At the GGA-PBEsol level, MgHgPbGeAs4 [C2] shows an energy of mixing from MgHgPb2As4 and MgHgGe2As4 in the I-4 structure of 3.067 meV/atom.